DFT results

Q: What does SevenNet-l3i5 (machine-learned potential) give for BiSc₄Te₃ (Cmmm, No. 65)?
A: The volume is 26 Å³ per atom.

Task: estimate the r²SCAN+rVV10 result for Al₂Ga₃P₄Sb (Imm2, No. 44).
Answer: theoretical widest gap near the Fermi level 1.023 eV and theoretical gap between filled and empty levels 1.023 eV

Task: estimate the r2SCAN result for a (110) slab of AgTeSe₄ (P2/c, No. 13) (film 11.9 angstroms in thickness) (remark: doubtful: it includes the strain energy of another functional's geometry).
Answer: surface energy 0.1 J/m²

Q: What does LDA give for a 2D sheet of CaHI?
A: The theoretical widest gap near the Fermi level is 3.669 eV and the theoretical gap between filled and empty levels is 3.669 eV.

Task: estimate the rev-vdW-DF2 result for a Ta substitutional on Zr (13-fold site) in Bi₂RuZr₆ (P31m, No. 157) (1 out of 18).
Answer: density of states within about 0.4 eV of the Fermi level 0.918 states/eV per atom

Q: What does optB88-vdW give for Zr₂Hf₃Sc (P6̄2m, No. 189)?
A: The density of states within about 0.4 eV of the Fermi level is 0.925 states/eV per atom.

Task: estimate the r²SCAN+rVV10 result for the (11-20) surface of CsScMnBr6 (P312) (13.6 Å film).
Answer: largest spin moment on one atom 4.620 μB

Task: estimate the PBEsol result for SrCaAuP (Cm) (remark: doubtful).
Answer: hole mass (harmonic mean over directions) 1.549 m_e

Task: estimate the PBEsol result for SnMg₂SiP₄ (I4̄, No. 82).
Answer: bulk modulus 67 GPa

Q: What does PBEsol give for Sn₃In₃Au₄Sb₂ (Cm, No. 8)?
A: The density of states within about 0.4 eV of the Fermi level is 0.411 states/eV per atom.

Q: What does HISS give for a (100)-oriented slab of SrBa₂S₃ (roughly 11 Å in thickness, corresponding to a {110} face of the cubic parent)?
A: The electron affinity is 1.6 eV.

Task: estimate the HSE06 result for the neutral Nb self-interstitial in InNbHfC (P3̄m1, No. 164) (32-atom simulation cell).
Answer: density of states within about 0.4 eV of the Fermi level 0.315 states/eV per atom

Q: What does r2SCAN give for a Sn substitutional on Ru in FeSi-type RuGe (1 out of 16)?
A: The theoretical gap between filled and empty levels is 0.000 eV.

Q: What does MACE-MPA-0 (machine-learned potential) give for the (11-20) surface of BeCdHgS3 (P3m1) (7.8 Å film)?
A: The surface energy is 0.1 J/m².

Q: What does r2SCAN give for a (0001) slab of Ni₃Co₃Fe (P6₃/m, No. 176) (film 10.0 angstroms in thickness)?
A: The mean distance to the nearest neighbour is 2.421 Å, the distance between the film's outermost nuclei is 8.074 Å and the shortest distance between two atoms is 2.380 Å.

Q: What does HSE06 give for a neutral Ar interstitial in Sn₅PbSe₆ (C2/m, No. 12) (36-atom simulation cell, with respect to the elemental phases) (remark: doubtful: it includes the strain energy of another functional's geometry)?
A: The formation energy is 2.5 eV.

Task: estimate the LDA result for a neutral La-on-Ga antisite in La2Cu3Ga (Fmmm) (36-atom cell).
Answer: density of states within about 0.4 eV of the Fermi level 0.852 states/eV per atom

Q: What does r2SCAN give for the (10-10) surface of Ba6Pt2Au (P-31m) (13.7 Å film)?
A: The work function is 2.2 eV.

Task: estimate the SCAN+rVV10 result for a neutral vacant Pd site (site 3 of 4) in Bi₂Pd₉Pt (P4/mmm, No. 123) (24-atom simulation cell).
Answer: density of states within about 0.4 eV of the Fermi level 0.942 states/eV per atom

Task: estimate the HISS result for ScMgNO (P4/mmm, No. 123).
Answer: bulk modulus 199 GPa

Q: What does TASK give for a neutral Sr vacancy in SrTe2 (Pnma) (24-atom cell)?
A: The theoretical widest gap near the Fermi level is 1.022 eV and the theoretical gap between filled and empty levels is 0.000 eV.

Q: What does r²SCAN+D3(BJ) give for a 2D sheet of BaSeS (Cmcm, No. 63) (1L nanosheet)?
A: The theoretical smallest direct gap is 1.916 eV.

Task: estimate the HSE12s+SOC result for a (112̄0) slab of AuBa₂N (R3̄m, No. 166) (film 14.0 angstroms in thickness).
Answer: electron affinity 2.0 eV

Task: estimate the HSE06 result for a (112̄0) slab of GaInSc₄N₂ (P6̄m2, No. 187) (film 6.4 angstroms in thickness) (remark: doubtful: it includes the strain energy of another functional's geometry).
Answer: surface energy 1.5 J/m²